tetragonal Cl1 Lu1 O1 (P4/nmm) | optB86b-vdW | volume: 15.9 A^3/atom
YB3O6 (Ibam) | PBE | volume: 10.0 A^3/atom